DFT results

| crystal | space group | system | method | remark | result |
|---|---|---|---|---|---|
| A-type La2O3 | - | v_La–B_La center, in the lowest form on its migration path | DFT-PBEsol | a rival form or path lies close; not checked against measurements | relaxation volume at charge -3, Fermi level at the top of the valence band 9.1 Å³; charge-state -3 relaxation volume, Fermi level pinned to the conduction band edge 8.1 Å³ |
| α-Al2O3 | R-3c | C on Al's site next to a vacancy of Al, charge 0, spin 1, about C1 symmetry, nucleus: O with 3 Al at 1.87 to 1.99 Å, with the most spin | r2SCAN on HSE06 geometries | the ground state is unsure; in a test radical the isotropic part was over 25% off the all-electron value | Fermi contact hyperfine coupling a_iso of ¹⁷O -44.7 MHz; oxygen-17 anisotropic hyperfine constant b, defined by A∥ = a + 2b -53.8 MHz |
| gaseous Sb(vinyl)Cl2 | - | name: dichloro(vinyl)antimony | ωB97M-V//ωB97X-D3(BJ) | - | Sb 5p character of the orbital vacated on vertical ionization 32 %; Cl 3p character of the orbital vacated on vertical ionization 30 %; C 2p character of the orbital vacated on vertical ionization 16 %; Sb 5s character of the orbital vacated on vertical ionization 14 %; H 1s character of the orbital vacated on vertical ionization 5 %; root-mean-square (RMS) radius of the orbital from which the electron is removed in vertical ionization 2.1 Å |
| the reaction MoI4(g) + 3 SiH4(g) → MoSi2(s) + SiI4(g) + 6 H2(g) | - | - | ωB97M-V with measured sublimation enthalpies and rev-vdW-DF2's formation energy of the solid | this method missed its lab check | reaction enthalpy ΔH at T = 298 K -4.57 eV |
| gas-phase reaction Ir(Me-amd)(CO) + SiH4 → IrH(Me-amd)(SiH3)(CO) | - | Me-amd: N,N'-dimethylacetamidinate | PW6B95-D3(BJ)//ωB97X-D3(BJ) | the same calculation in ωB97M-V missed its lab check on transition metals' reaction enthalpies | enthalpy of reaction at 298 K -225.8 kJ/mol |
| electron-induced loss of a singly charged hydrogen cation from gas-phase InHF leaving neutral InF and 2 free electrons | - | - | ωB97M-V//ωB97X-D3(BJ) | not checked against measurements | Eth (thermochemical, 0 K) 14.17 eV |
| slab model of the antipolar orthorhombic Pbca Hf0.5Zr0.5O2 (100) surface (free-standing, 6 cation layers) | - | indexed on a 10.0 × 5.2 × 5.1 Å cell, Hf and Zr in alternate planes, in-plane lattice relaxed, with areas as cut, bare | r2SCAN on r2SCAN+rVV10 geometries | not checked against measurements | surface energy σ (mean of both faces) 1.96 J/m2; ΔE_tot w.r.t. the bulk P21/c phase 582.4 meV per cation; relative energy of the parent bulk polymorph, referenced to bulk monoclinic P21/c 40.9 meV per cation; absolute value of the vacuum-level discontinuity across the film 0.00 eV |
| gaseous SnCl2(NEtMe) | - | name: dichloro(ethylmethylamido)tin | binary-encounter-Bethe (BEB) theory on Hartree-Fock orbitals with an ωB97M-V threshold | not checked against measurements | total cross section for ionization by electron impact at 10 eV 0.297 Å²; total cross section for ionization by electron impact at 12 eV 0.955 Å²; total cross section for ionization by electron impact at 15 eV 3.28 Å²; total cross section for ionization by electron impact at 20 eV 7.79 Å²; total cross section for ionization by electron impact at 30 eV 14.1 Å²; total cross section for ionization by electron impact at 50 eV 19.1 Å² |
| single yttrium adatom on suspended monolayer WS2 (1H polytype) without defects | - | - | RPBE on r2SCAN+rVV10 geometries | not checked against measurements; assumes that the spin changes freely | penetration barrier through the sheet from the landing site 5.95 eV |
| gas-phase abstraction MoHCp(CO)3 + OH → MoCp(CO)3 + H2O | - | - | ωB97X-D3(BJ) | - | length of the reacting Mo–H bond in the first reactant 1.70 Å; Mayer bond order in reactant 1 of the Mo–H bond involved in the reaction 0.72; q_Hirshfeld(Mo) in the first reactant 0.30 e |
| amorphous In-Ga-Zn oxide (In:Ga:Zn = 4:2:3) | - | In atom (with a share of the trapped electrons; neighbours O at 2.11, 2.18, 2.21 and 2.38 Å; nearest metal Ga at 2.76 Å; 3.03 Å from the defect) at interstitial H (charge -1; as a hydroxyl; nearest metals Zn at 2.7 Å, Ga at 2.7 Å, Zn at 2.7 Å, In at 2.8 Å and In at 3.0 Å) | DFT-r2SCAN | such values missed their lab check, which had only other elements; a learned potential made the glass; metals trap two of the electrons, and in HSE06 such forms are almost never as stable as charge +1; includes a lasting rearrangement of the glass; the sign means little, as η is near 1 | ¹¹⁵In quadrupole coupling C_Q (eQV_zz/h) 206 MHz; quadrupolar asymmetry 0.97 |
| an isolated pair of neutral Co and Au atoms | - | lowest electronic state found, spin-unrestricted | scalar-relativistic PBE0 | unlike r2SCAN's | net number of unpaired electrons at 1 Å 0.00; net number of unpaired electrons at 1.5 Å 4 |
| amorphous 2:1:3 indium-gallium-zinc oxide | - | O atom (bonded to 2 In and 2 Zn; 3.03 Å from the defect) at interstitial H (charge -1; as H on metal; nearest metals In at 1.8 Å, In at 2.5 Å, In at 2.9 Å, In at 3.2 Å and Zn at 3.3 Å) | DFT-r2SCAN | such values missed their lab check; a learned potential made the glass; usually not the lowest form at this charge | ¹⁷O QCC (C_Q) 2.00 MHz; quadrupolar asymmetry 0.39 |
| β-Si3N4 | - | Fe_Si center, charge -1, 5 unpaired electrons, no free-carrier scattering, 1e20 defects/cm³, averaged over directions | PBEsol (partly with r2SCAN force constants) + T-matrix and Boltzmann transport | the same calculation in r2SCAN missed its lab check on dopants that give free carriers; the defect's scattering is probably a little low; leaves out scattering by the defect's spin or reorientation; this method makes the pure crystal's conductivity far too high | 1/κ_defective − 1/κ_pristine at 300 K 6.7 m K/kW |
| gas-phase reaction InH2(tBu) → InH + isobutane | - | - | transition-state theory on r2SCAN-D4//ωB97M-V | not checked against measurements | log10 k∞ (s⁻¹) at 200 °C -4.1; log10 k∞ (s⁻¹) at 300 °C -1.0; log10 k∞ (s⁻¹) at 400 °C 1.2 |
| electron-induced loss of a singly charged hydrogen cation from gas-phase FeH2(CO)2 leaving neutral FeH(CO)2 and 2 free electrons | - | - | CCSD(T)//ωB97X-D3(BJ) | not checked against measurements; some of this molecule's thresholds have a large triples correction; a ground state's spin is unsure | Eth (thermochemical, 0 K) 16.24 eV |
| a-GaZnO (Ga:Zn = 1:5) | - | Zn atom (neighbours O at 1.92, 2.04, 2.05 and 2.07 Å; nearest metal Zn at 2.84 Å; 3.98 Å from the defect) at an O vacancy (charge +1; the missing O was bonded to 1 Ga and 2 Zn; nearest metals Zn at 1.7 Å, Zn at 1.8 Å, Ga at 2.5 Å, Zn at 2.7 Å and Zn at 2.8 Å) | DFT-r2SCAN | not checked against measurements; a learned potential made the glass; the isotropic part lacks core polarization; this form is never the stable one in HSE06 | isotropic part of the ⁶⁷Zn hyperfine interaction 9.9 MHz; principal ⁶⁷Zn hyperfine coupling constant of smallest magnitude 9.5 MHz; principal ⁶⁷Zn hyperfine coupling constant of intermediate magnitude 9.8 MHz; largest-magnitude ⁶⁷Zn A-tensor principal component 10.3 MHz |
| otherwise clean silicon (001)-2×1 surface with one germanium atom just beneath the site | - | reaction GeH3* → GeH2* + H* (decomposition of an adsorbed fragment; the group's H moves to a surface Si atom that is two bonds from its site, and its Ge atom bonds to a surface Si atom that is three or more bonds from its site) at the two atoms of one dimer (Si-GeH3 and Si-H), 2.36 nm² cell | rev-vdW-DF2//r2SCAN+rVV10 | r2SCAN+rVV10 missed its lab check on barriers; a lower path may exist; other bonds change too; the saddle covers only part of the step; the saddle may be that of another motion | forward reaction barrier, Ea,fwd 1.02 eV |
| gas-phase dissociation BMeCl2⁺ → BCl2⁺ + CH3 | - | - | ωB97M-V//ωB97X-D3(BJ) | not checked against measurements | fragmentation energy at 0 K 0.93 eV |
| reaction of HF with Si(GeH3)(SiH3)2(SiH2OH) in water to give SiH2F(OH) and SiH(GeH3)(SiH3)2 | - | undissociated molecules at 1 mol/L in pure water, no explicit solvent | LC-ωPBE-D3(BJ)/SMD//B3LYP-D4 | checked against only a few measurements; the continuum hydrates HF too weakly | ΔG_rxn at 25 °C -120.1 kJ/mol |
| clean W(110) | - | SiH3(NSi2H6) adsorbed, 1.13 nm² cell | optB88-vdW//r2SCAN+rVV10 | not checked against measurements | adsorption energy for molecular (undissociated) adsorption, negative if favourable -5.37 eV |
| diamond cubic Si | - | K_i center, in the lowest form on its migration path | DFT-r2SCAN | this method missed its lab check | triply degenerate eigenvalue of the elastic dipole tensor (q = +1, EF = Ev, > 0 for dilatation of the crystal) 16.6 eV |
| three-step thermal ALD of Al3Ti with TiCl4, Al(CH3)2Cl and H2 pulses, in that order, on Al-terminated Al3Ti(110) | - | doses: 10 Pa for 2 s then 100 Pa for 10 s then 100 Pa for 10 s, with 5 s purges | a mean-field microkinetic model on rev-vdW-DF2 (worse than guessing on published processes) | this model missed its lab check; saturation is unsure, as dense layers rebuild the surface; no growth of Al3Ti, with solid TiC favoured; that may be false, as this functional puts deposition too far uphill; the outcome rests on a by-product's vapour pressure, which is very unsure | net GPC (Al, 200 °C) -0.14 atoms/nm²; net GPC (Ti, 200 °C) -0.047 atoms/nm² |
| intra-sublayer Se divacancy in free-standing 1T-phase monolayer PtSe2 | - | - | DFT-HSE06 | an unsure charge correction; such values missed their lab check | double donor level (2+/+) above Ev -0.31 eV; double donor level (2+/+) below Ec 2.29 eV; ε(+2/+1) vs. vacuum -6.44 eV |
| bond-breaking step Si2H6* → SiH3SiH2* + hydrogen adatom on molybdenum (110) with a preadsorbed (CH3)3CN density of 2.9 nm⁻² | - | 1.75 nm² cell | rev-vdW-DF2 | not checked against measurements; it may split as it lands; an adsorbed state may be short-lived | energy of reaction with all species adsorbed separately -2.71 eV |
| diamond (C) | - | Mg_C center | r2SCAN with HSE06 band edges | - | maximum stable charge state 1 e; lowest stable defect charge state -2 e |
| Cu | Fm-3m, no. 225 | Mn_Cu center, 108-site supercell | DFT-r2SCAN | - | partial charge on manganese from Bader analysis 0.72 e; shortest manganese-copper distance 2.56 Å; distance of the manganese atom from its nominal lattice position 0.00 Å; Mn coordination number (CN) 12; trace of the relaxation volume tensor 3.6 Å³; mean diagonal elastic dipole component (P11 + P22 + P33)/3 3.7 eV |
| Al-Sc compound Al3Sc | Pm-3m, no. 221 | v_Al center | RPBE + defect scattering theory | not checked against measurements | residual resistivity per atomic percent in the dilute limit 10.6 μΩ cm per at.% |
| electron-induced loss of a singly charged chlorine cation from gas-phase AlCl2(NH3) leaving neutral AlCl(NH3) and 2 free electrons | - | - | CCSD(T)//ωB97X-D3(BJ) | not checked against measurements | Eth (thermochemical, 0 K) 16.60 eV |
| the aqueous cleavage of the Si-Si bond of SiF-Si at a corner of a ten-atom cage cut from silicon and capped with H, as on a (111) face (a cluster model of silicon) by HF | - | 3 further explicit waters, etchant at 1 mol/L, associative path | ωB97M-V/SMD//B3LYP-D4 | this method missed its lab check | ΔE_elec of the reactant complex vs. separated reactants -20.7 kJ/mol; electronic energy of the first transition state (Si–F bond formation with 2 hydrogen transfers) with respect to the isolated reactants 1.8 kJ/mol; electronic energy change from the separated reactants to the first intermediate (adduct) -9.8 kJ/mol; electronic energy of the post-cleavage intermediate Int2 (new ligand on the central atom) relative to the separated-reactant asymptote 38.4 kJ/mol; electronic energy of the hydrogen-transfer transition state (TS3) referenced to the infinitely separated reactants 46.3 kJ/mol; ΔEel(separated reactants → product complex) -96.5 kJ/mol |
| elementary step Ta(CH3)2Cl(ad) → Ta(CH3)Cl(ad) + CH3(ad) on ε-TaN(10-11) terminated by N atoms | - | - | r2SCAN+rVV10//rev-vdW-DF2 | the same calculation in rev-vdW-DF2 missed its lab check | reaction barrier measured from the adsorbed reactant 0.22 eV |
| non-crystalline HfO2 with 6.7 surface OH groups per square nanometer | - | reaction Hf(NMe2)4 → HfC8H24N4(H)* (in which the surface's O-H bond parts, with what it took from the surface in brackets; Hf(NMe2)4 = tetrakis(dimethylamido)hafnium) at a full inhibitor layer of ethanethiol (bound by EtSH + OH* → C2H5S* + H2O; 3.3 per nm²), less one molecule per cell,, 1.19 nm² cell, gas at 10 Pa | transition-state theory on rev-vdW-DF2//r2SCAN+rVV10 | not checked against measurements; one patch of a glass that a learned potential made; the product can fall back, so it assumes a further step that takes 1 s; with estimated vibrations | log10(net TOF / s⁻¹) at 150 °C, without competing reactions -2.0; log10(net TOF / s⁻¹) at 250 °C, without competing reactions -5.6; log10(net TOF / s⁻¹) at 350 °C, without competing reactions -8.1 |